Calculated properties

Calculations on diffusion of the Si vacancy along the coincidence interface of Si-terminated CoSi2(111) with Ti(0001) (7:12 lattice match, 10.9° rotation, strains of -2.2% and -2.2% in Ti) with RPBE (remark: the same calculation in r2SCAN missed its lab check; an idealized interface; metastable, as the host can rebuild around the defect; not relaxed in its magnetic state; the interface was relaxed in a higher electronic state) yield a ΔE$_{m}$ ([$\bar{1}$01]) of 1.35 eV, a ΔE$_{m}$ ([1$\bar{2}$1]) of 1.35 eV, a minimum migration barrier over directions, relative to the bulk value of -0.29 eV and a migration barrier in the easiest direction minus the bulk's, plus the segregation energy of -0.79 eV.
With HSE06 (relaxed in HSE06), we obtain for interstitial fluorine in amorphous In$_{2}$O$_{3}$ (site where it relaxes to a fluoride ion in the -1 charge state, d(F–In) = 2.29, 2.29, 2.56 Å, E$_{F}$ = E$_{C}$, μ_F = ½E(F$_{2}$)) (remark: a learned potential made the glass; not checked against measurements; one site in one model) an E$_{f}$ (q = -1) of -3.09 eV.